Ba2PbO4 (Pbam) by r2SCAN+rVV10 => ΔE_f -2.22 eV/atom
MoAu (Cmme) by BLYP => ΔE_f 0.15 eV/atom
CaCo2GeP (I4mm) by BLYP (remark: doubtful: it includes the strain energy of another functional's geometry) => ΔE_f -0.56 eV/atom
TaPtS3Se (P3m1) by SCAN+rVV10 => ΔE_f -0.46 eV/atom
Mg2Pd (I4/mmm) by PET-OMat-S (machine-learned potential) => ΔE_f -0.52 eV/atom
Pd2AuAgSn (P3m1) by r2SCAN-L => ΔE_f -0.18 eV/atom
Ag2AlGaS4 (I-4) by OFR2 => ΔE_f -0.71 eV/atom
Si7Ge (P-43m) by LDA => ΔE_f 0.01 eV/atom
Ge2Sn3 (Imma) by LDA (remark: doubtful: it includes the strain energy of another functional's geometry) => ΔE_f 0.05 eV/atom
Y4ZnGa3 (P4/mmm) by rev-vdW-DF2 (remark: doubtful: it includes the strain energy of another functional's geometry) => ΔE_f -0.60 eV/atom
InGa3Al4P8 (R3m) by PET-OMat-S (machine-learned potential) => ΔE_f -0.49 eV/atom
Ca2Zn2S3Se (Pm) by PET-OMat-S (machine-learned potential) => ΔE_f -1.31 eV/atom
BaSr2MgTe4 (P2/m) by r2SCAN => ΔE_f -1.71 eV/atom
TaTi5C4Si2 (P3m1) by HSE06 (remark: doubtful: it includes the strain energy of another functional's geometry) => ΔE_f -0.94 eV/atom
Pb4CdSnS6 (P-3m1) by r2SCAN => ΔE_f -0.64 eV/atom
Hf2GaC (P63/mmc) by mBEEF => ΔE_f -0.84 eV/atom